At the r2SCAN+rVV10 level, BaZnB2O5 (C2) shows a magnetization M of 0.00 Bohr magnetons per atom.
At the HSE06 hybrid DFT level, CaSnGeO5 (C2/c) shows a magnetization M of 0.00 Bohr magnetons per atom.
According to r2SCAN meta-GGA, La3O4Br (Amm2) has a magnetization M of 0.00 Bohr magnetons per atom.
At the r2SCAN meta-GGA level, La5Ga3 (I4/mcm) shows a magnetization M of 0.20 Bohr magnetons per atom.
According to r2SCAN meta-GGA, Sr2Tl5In (Amm2) has a magnetization M of 0.00 Bohr magnetons per atom.
At the r2SCAN meta-GGA level, BeB2S4 (I-42m) shows a magnetization M of 0.00 Bohr magnetons per atom.
At the r2SCAN meta-GGA level, RePt (P4/mmm) shows a magnetization M of 0.00 Bohr magnetons per atom.
At the r2SCAN meta-GGA level, Ni4Be3Ge (P4/mmm) shows a magnetization M of 0.03 Bohr magnetons per atom.
At the r2SCAN meta-GGA level, Ba2Bi2O2S3 (C2/m) shows a magnetization M of 0.00 Bohr magnetons per atom.
At the r2SCAN+rVV10 level, CeMg2Si2-type BaPd2As2 shows a magnetization M of 0.00 Bohr magnetons per atom.
At the r2SCAN+rVV10 level, Ba2CrS2Br2 (I4/mmm) shows a magnetization M of 0.00 Bohr magnetons per atom.
According to DFT (PBEsol), Zr2Nb3Al (R-3m) has a magnetization M of 0.00 Bohr magnetons per atom.
At the r2SCAN+rVV10 level, chalcopyrite LiInTe2 shows a magnetization M of 0.00 Bohr magnetons per atom.
At the r2SCAN+rVV10 level, SrZnPF (P4/nmm) shows a magnetization M of 0.00 Bohr magnetons per atom.
According to r2SCAN+rVV10, GaBF4 (Pbcn) has a magnetization M of 0.00 Bohr magnetons per atom.
According to r2SCAN meta-GGA, Ba2Nb2O5 (P4/mmm) has a magnetization M of 0.00 Bohr magnetons per atom.